With ωB97X-D3(BJ), we obtain for gaseous RuF5⁻ (quintet, anion of: ruthenium pentafluoride) (remark: a ground state's spin is unsure) a vibrational zero-point energy of 0.268 eV, a smallest harmonic wavenumber of 94 cm^-1 and an ω_max (harmonic) of 630 cm^-1.
With DFT-r2SCAN, we obtain for an O atom (bonded to 1 In, 1 Ga and 1 Zn; 3.90 Å from the defect) at interstitial H (charge -1; as H on metal; nearest metals In at 1.9 Å, In at 1.9 Å, Zn at 2.9 Å, Ga at 3.1 Å and Zn at 3.7 Å) in amorphous InGaZnO4 (cooled at 270 K/ps) (remark: not checked against measurements; a learned potential made the glass; usually not the lowest form at this charge; without the cell's charged background, about 0.2 eV higher per unit of positive charge; with the core hole its sign may differ) an initial-state chemical shift of the O 1s binding energy from its mean in the defect-free film of -0.20 eV and an initial-state O 1s core-level binding energy shift relative to the same atom in the defect-free structure of -0.19 eV.
With LAK on r2SCAN geometries, we obtain for an In atom (neighbours O at 2.00, 2.10, 2.12 and 2.21 Å; H at 1.96 Å; nearest metal In at 3.05 Å; 1.96 Å from the defect) at an O vacancy holding one H (charge +1; as H on metal; the missing O was bonded to 4 In; nearest metals In at 2.2 Å, In at 2.2 Å, In at 2.3 Å, In at 2.3 Å and In at 3.4 Å) in amorphous In-Ga-Zn oxide (In:Ga:Zn = 10:1:1) (remark: such values missed their lab check, which had only other elements; a learned potential made the glass) a QCC C_Q for In-115 of 213 MHz and a quadrupolar asymmetry parameter η_Q of 0.69.
Calculations on the reaction H* + H* → H2(g) (recombinative desorption) at neighbouring atoms of two dimers in one row (Si-H and Si-H) on H-covered Si(001)-2×1, with one Ge atom just under the site (2.36 nm² cell) with ωB97M-V//r2SCAN+rVV10 (remark: not checked against measurements) yield a net reaction energy to the desorbed, separated products of 2.73 eV, a reaction energy to the adsorbed products, before desorption of 2.67 eV and a desorption energy E_des (gaseous product) of 0.05 eV.
With PBE0-D3(BJ) on r2SCAN+rVV10 geometries, we obtain for one N2 molecule in HfO2 (amorphous) (remark: not checked against measurements; a learned potential made the glass; for the intact gas, which may also react with the glass) a dissolution energy at the most favourable site (referenced to the free gas, negative for binding, 5-cell median) of 1.51 eV.
With optB88-vdW//r2SCAN+rVV10, we obtain for a full inhibitor layer of 1-hexene (bound by BuCHCH2 → C6H11* + ½ H2) on bare W(110) surface (1.48 nm² cell, 3.4 molecules per nm²) (remark: r2SCAN+rVV10 missed its lab check on layers' densities and losses) a mean energy of reaction per molecule of -1.44 eV and an adsorption reaction energy of the weakest-bound molecule in the layer (negative = exothermic) of -0.52 eV.
Calculations on an O atom occupying a N lattice site complexed with a P atom occupying a Si lattice site in β-Si3N4 (charge -1, spin 1/2, on the N site with 3 Si at a mean 1.73 Å, about C1 symmetry, nucleus: P with 2 N at 1.74 to 1.76 Å, part of the defect and with the most spin) with PBEsol on HSE06 geometries (remark: this charge is never the stable one) yield a net spin within the atom's Voronoi cell of 0.528 electrons.
With r2SCAN+rVV10, we obtain for ZrO2:(La,Nb) in the polar Pca2₁ phase, on 12.5% and 12.5% of cation sites respectively (stress-free, one quasi-random Zr24La4Nb4O64 cell) (remark: the polar phase is strongly distorted) an average QTAIM atomic charge of La of 2.16 e, an average QTAIM atomic charge of Zr of 2.69 e, an average QTAIM atomic charge of Nb of 2.86 e and an average QTAIM atomic charge of O of -1.32 e.
Calculations on H2 adsorbed on a-TiO2 (4.1 OH/nm²) bearing O-MoOF3* from O-H* + MoOF4 → O-MoOF3* + HF (1.46 nm² cell, gas at 10 Pa) with transition-state theory on ωB97M-V//r2SCAN+rVV10 (remark: not checked against measurements; one patch of a glass that a learned potential made; the reference surface relaxed to a lower form) yield a log10 θ_eq of the intact molecule at 250 °C, neglecting reactions of -8.1.
Calculations on the reaction Si(nBu)(OH)3 → C4H11O3Si* + H* (by C-H scission; Si(nBu)(OH)3 = butyltrihydroxysilane) on bare Cu(111) surface (0.88 nm² cell, gas at 10 Pa) with transition-state theory on optB88-vdW//r2SCAN+rVV10 (remark: r2SCAN+rVV10 missed its lab check on sticking probabilities; assumes that the H is carried off; crowded by its periodic images; with estimated vibrations) yield a base-10 logarithm of the per-site net rate in s⁻¹ at 150 °C, assuming no competing reactions of -7.6, a base-10 logarithm of the per-site net rate in s⁻¹ at 250 °C, assuming no competing reactions of -6.5, a base-10 logarithm of the per-site net rate in s⁻¹ at 350 °C, assuming no competing reactions of -5.7 and a base-10 logarithm of the per-site net rate in s⁻¹ at 450 °C, assuming no competing reactions of -5.1.
With RPBE, we obtain for interstitial C segregated to the (112)[1-10] STGB of the θ phase CuAl2 (one solute atom per 0.83 nm²) (remark: not checked against measurements; the fracture surfaces are metastable) a ΔW_sep per solute atom (Rice-Wang), as-cleaved solute site, negative for embrittlement of 0.02 eV.
Calculations on a surface Co atom (bonded to 9 Co, and to C of the adsorbate; 0.2 Å above the adsorbate-free surface's top heavy atom; one of 2 alike) beside intact adsorbed Mo(CO)6 on pristine Co(0001) (coverage 1.19 per nm²) with r2SCAN on r2SCAN+rVV10 geometries (remark: at best metastable, as a reacted form is lower) yield a Bader atomic charge q(Co) in the electronic ground state of 0.09 e, a Q_Bader of Co (final state, incl. core-hole charge) of -0.01 e, a spin magnetic moment localised on the cobalt site in the ground state (GS) of 1.53 Bohr magnetons, a local spin moment m_s(Co) with the core hole present of 0.29 Bohr magnetons and a range of initial-state Co 2p3/2 core-level shifts among like atoms (max − min) of 0.05 eV.
With r2SCAN+rVV10//rev-vdW-DF2, we obtain for the reaction CH2CH* → C2H2* + H* on Si-terminated IrSi(011) (axes b < a < c) (remark: the same calculation in rev-vdW-DF2 missed its lab check) an E_a from the adsorbed reactant of 1.01 eV.
With DFT-HSE06, we obtain for an N dangling bond (backed by three Ga) near the interface of Al2O3 on GaN(0001) (1.2 Å into the GaN from interface 2, the N face, (000-1), of GaN against Al2O3) (remark: one site in one model; this method missed its lab check) an isotropic N-14 hyperfine coupling constant of the atom with the largest spin density, charge state 0 of 32.9 MHz.
With HSE06 on r2SCAN geometries, we obtain for a Zn atom (bonded to 4 O; 3.76 Å from the defect) at an O vacancy holding one H (charge +1; as H on metal; the missing O was bonded to 4 Zn; nearest metals Zn at 1.8 Å, Zn at 1.9 Å, Zn at 1.9 Å, Zn at 2.7 Å and Ga at 3.8 Å) in amorphous Ga-Zn oxide (Ga:Zn = 1:5) (remark: such values missed their lab check; a learned potential made the glass; the sign means little, as η is near 1) a C_Q(⁶⁷Zn) of -25.7 MHz.
With rev-vdW-DF2, we obtain for CH3NCH/Ru(0001) a net QTAIM charge on the adsorbate of -0.46 e, a work-function difference between the surface with and without the adsorbate, one adsorbate per 1.02 nm² of -0.73 eV and a top harmonic vibrational frequency of the adsorbed species of 3008 cm^-1.
Calculations on the gas-phase reaction WBr5 + NH3 → WBr4(NH2) + HBr with ωB97M(2)//PBE0-D3(BJ) (remark: not checked against measurements; spin-orbit coupling is treated only roughly) yield a 298 K reaction enthalpy of -4.6 kJ mol⁻¹.
Calculations on the aqueous conversion of [MoCl2(OH)3(H2O)]⁻ (octahedral, triplet) to [MoCl2(OH)3]⁻ (trigonal bipyramidal, triplet) (balanced by liquid water) with ωB97M-V/SMD//B3LYP-D4 with 12 explicit outer waters and a learned potential's vibrations (remark: not checked against measurements; unsure by about 10 kJ/mol) yield a standard-state Gibbs free energy change (25 °C) of 15.0 kJ mol⁻¹.
With rev-vdW-DF2//r2SCAN+rVV10, we obtain for tricarbonyl(1,3-cyclohexadiene)ruthenium adsorbed on bare Mo(110) surface (1.12 nm² cell) (remark: this method missed its lab check on desorption) a non-dissociative adsorption energy (negative if bound) of -5.09 eV.
Calculations on cyclo[CH2CH2CH2CHCH]* on Si-terminated HfSi(210) (b < c < a setting) with r2SCAN+rVV10//rev-vdW-DF2 (remark: the same calculation in rev-vdW-DF2 missed its lab check) yield an adsorption energy E_ads (negative = bound) of -1.02 eV and a formation energy w.r.t. CH4(g) + H2(g) of 4.41 eV.
Calculations on an O atom (bonded to 2 In and 1 Ga; 2.54 Å from the defect) at interstitial H (charge +1; as a hydroxyl; nearest metals In at 2.6 Å, In at 2.7 Å, Ga at 2.8 Å, In at 2.8 Å and Ga at 2.9 Å) in amorphous indium gallium oxide with an atomic In:Ga ratio of 1:1 with DFT-r2SCAN (remark: such values missed their lab check; a learned potential made the glass) yield a ¹⁷O QCC (C_Q) of 3.87 MHz and a quadrupolar asymmetry parameter η_Q of 0.10.
Calculations on oxygen vacancy in amorphous indium–gallium–zinc oxide (In:Ga:Zn atomic ratio 2:1:3) (162-atom sample no. 3, Fermi level at the conduction band minimum, against ½O2) with DFT-HSE06 (remark: a learned potential made the glass; not checked against measurements; corrected for the glass's own relaxation) yield a formation energy at the most stable site in charge state +2 of 1.43 eV.
With HSE06 ΔSCF on r2SCAN+rVV10 geometries, we obtain for a surface Si atom (bonded to 4 O, and to O of the adsorbate; 1.1 Å below the adsorbate-free surface's top heavy atom; one of 2 alike) beside intact adsorbed Hf(OMe)4 on dried a-SiO2 with strained, exposed Si atoms and 1.4 free OH groups per nm² (coverage 0.69 per nm²) (remark: its lab check passed, but had no case like this; one small patch, and a learned potential made the glass; the surface is metastable, as it has a lower form; at best metastable, as a reacted form is lower) a Si 2p3/2 BE (vs. E_vac of the adsorbate-free surface, one-point calibration to experiment) of 109.25 eV and a Si 2p3/2 CLS relative to the substrate component of 0.40 eV.
Calculations on a Fe interstitial in 4H-SiC (4H polytype, neutral, 2 unpaired electrons, averaged over directions) with r2SCAN + T-matrix and Boltzmann transport (remark: this method missed its lab check; leaves out scattering by the defect's spin or reorientation; rough, as an atom is too loosely held to be harmonic) yield a number density of defects degrading the 300 K lattice thermal conductivity by 10% of 1.7e+18 per cm³ and a number density of defects degrading the 300 K lattice thermal conductivity by 50% of 3.5e+19 per cm³.
With PBEsol + Landauer transport, we obtain for F-doped Σ5 (210)[001] symmetric tilt grain boundary in fcc Ir (substituting for Ir, 6.05 solute atoms per nm²) (remark: the same calculation in r2SCAN missed its lab check on pure metals' clean boundaries; the solute changed the boundary's structure) an additional specific resistance due to the solute of 0.305 fΩ m², an area-specific resistance of 0.755 fΩ m², a mean electron reflection probability of 60.9 % and a Landauer–Büttiker conductance per unit area of 0.8067 ×10¹⁵ S/m².
With RPBE//rev-vdW-DF2, we obtain for SiF2CH3 adsorbed on the Si-terminated Mo5Si3(110) surface (remark: the same calculation in rev-vdW-DF2 missed its lab check) a formation energy w.r.t. CH4(g) + SiH4(g) + HF(g) + H2(g) of -2.09 eV.
Calculations on Ru2Si in Pnma (0.2 at.% excess Si) with RPBE + dilute-defect thermodynamics (remark: the same calculation in r2SCAN missed its lab check on diffusion in compounds) yield a Q_eff for Ru vacancy-mediated diffusion, ∥ b, 300 °C (E_f + E_m) of 2.45 eV, a Q_eff for Si vacancy-mediated diffusion, ∥ b, 300 °C (E_f + E_m) of 4.67 eV and a sum of effective formation and migration energies for Ru interstitial diffusion along b at 300 °C of 4.62 eV.
Calculations on interstitial fluorine at the (310)[001] Σ5 symmetric tilt grain boundary of fluorite CoSi2 (one solute atom per 0.89 nm²) with DFT-PBEsol (remark: not checked against measurements; the fracture surfaces are metastable) yield a ΔW_sep per solute atom (Rice-Wang), as-cleaved solute site, negative for embrittlement of -2.34 eV.
Calculations on wurtzite AlN alloyed with Sc at 45.8% of the cation sites (stress-free, one quasi-random Al26Sc22N48 cell) with DFT-PBEsol yield a κ_⊥ (static, perpendicular to c, fixed strain) of 10.63 and a c-axis static dielectric constant, strain-clamped of 18.46.
With ωB97M-V without VV10//ωB97X-D3(BJ), we obtain for gaseous In(OEt)3 (name: triethoxoindium) (remark: not checked against measurements) a mean static electronic polarizability volume α′ of 18.2 Å^3.
With r2SCAN-D4//ωB97X-D3(BJ), we obtain for the CrOF⁻ + O dissociation channel of electron attachment to an isolated CrO2F molecule (remark: not checked against measurements; the double hybrid and the other functionals disagree) a minimum energy thermochemically required for the reaction at 0 K of 3.67 eV.
Calculations on the second transition state in the aqueous cleavage of the Ge-H bond of GeH(GeH3)2-H (a cluster model of germanium) by OH⁻ with N(CH3)4⁺ (3 further explicit waters, etchant at 1 mol/L, its parts already together, direct path with no adduct; at this point: H transfer) with ωB97M-V/SMD//B3LYP-D4 yield an IAO-derived charge of the germanium center of 0.55 e and an IAO-derived partial atomic charge on the H being displaced of -0.47 e.